{"compound": "InGaZnO4 (amorphous, low density, 5.24 g/cm³)", "system": "Ga atom (with a share of the trapped electrons; neighbours O at 1.84, 1.84 and 2.00 Å; nearest metal Ga at 2.42 Å; 3.32 Å from the defect) at interstitial H (charge -1; as a hydroxyl; nearest metals Zn at 2.5 Å, Ga at 2.7 Å, In at 2.9 Å, Ga at 3.3 Å and Ga at 3.6 Å)", "method": "LAK ΔSCF on r2SCAN geometries", "remark": "not checked against measurements; a learned potential made the glass; metals trap two of the electrons, and in HSE06 such forms are almost never as stable as charge +1; includes a lasting rearrangement of the glass; without the cell's charged background, about 0.2 eV higher per unit of positive charge", "ΔEB(Ga 2p) with respect to the pristine-film Ga average [eV]": -0.30}